Within PET-MAD-S 1.6 (machine-learned potential), Ta$_{2}$O$_{5}$ in No. 65 is found to have a min. optical phonon freq. at Γ (imag. as negative) of -27.14 1/cm.
Within r²SCAN, Sr$_{3}$ZnVO$_{6}$ in No. 9 is found to have a total magnetic moment per atom of 0.09 μ_B/atom.
Within PBEsol, Sr$_{2}$BiNbSe$_{6}$ in No. 123 (remark: doubtful) is found to have a density of states within about 0.2 eV of the Fermi energy of 0.179 states/eV per atom.
InGaAl2O6 in P-3m1 was studied in MACE-MPA-0 (machine-learned potential), where its ΔH$_{f}$ equals -2.47 eV per atom.
Within HSE06, PbSrHf2O6 in Pmm2 is found to have a calculated min. direct gap of 4.646 eV.
marcasite-type OsP$_{2}$ was studied in PBEsol (remark: doubtful), where its static ε$_{r}$ equals 30.0.
InGaAs2 in Aem2 (-1% uniaxial strain along [001]) was studied in r²SCAN, where its longest center-to-vertex distance in the Ga coordination polyhedron equals 2.494 angstrom and its average lateral strain equals 0.330 %.
Within PW91, a two-dimensional structure of CoBrCl (ε$_{biax}$ = +1.5% in plane) is found to have an E$_{vac}$ − E$_{CBM}$ of 6.01 eV.